Calculated properties

We ran MACE-MPA-0 (machine-learned potential) on HfMo5N6 (space group P-31m) and found that its formation energy is -0.52 eV per atom.
When In3PAs2 (space group P3m1) is calculated with PET-OMAD-S (machine-learned potential), the formation energy is -0.19 eV per atom.
We ran MACE-MPA-0 (machine-learned potential) on YAl3N4 (space group Pm) and found that its formation energy is -1.34 eV per atom.
We ran r2SCAN on ordered Ga0.25Al0.75As0.5Sb0.5 (space group P3m1) and found that its formation energy is -0.37 eV per atom.
When rhombohedral B4C is calculated with revPBE, the formation energy is -0.05 eV per atom. When it is measured, the formation enthalpy is -71.1 kJ/mol (298.15 K).
We ran TPSS on BaPbAsBr (space group Pmm2) and found that its formation energy is -0.85 eV per atom.
We ran PBE+U on GdAuSi2 (space group Immm) and found that its formation energy is -0.53 eV per atom.
When ScAlO3 (space group R-3) (R3 configuration, 36% heteroatomic pairs) is calculated with PBEsol, the formation energy is -3.29 eV per atom.
When Y2HfNbO7 (space group Cm) is calculated with PBE, the formation energy is -3.16 eV per atom.
When LuInAl2O6 (space group Cm) is calculated with MACE-MPA-0+D3(BJ) (machine-learned potential), the formation energy is -3.01 eV per atom.
We ran optB88-vdW on ordered Cd0.5Zn0.5O (space group I4_1/amd) and found that its formation energy is -1.56 eV per atom.
We ran rev-vdW-DF2 on ordered Sn0.25Ge0.75Se0.5Te0.5 (space group Pm) and found that its formation energy is -0.20 eV per atom.
We ran PBE on Ti3WO8 (space group P1) and found that its formation energy is -2.66 eV per atom.
When LaBiAl2O6 (space group R32) is calculated with PBEsol, the formation energy is -2.78 eV per atom.
We ran PBEsol on GaAl5N3As3 (space group P3m1) and found that its formation energy is -0.52 eV per atom.
When Nb5C2N3 (space group R-3m) is calculated with PBE, the formation energy is -0.85 eV per atom.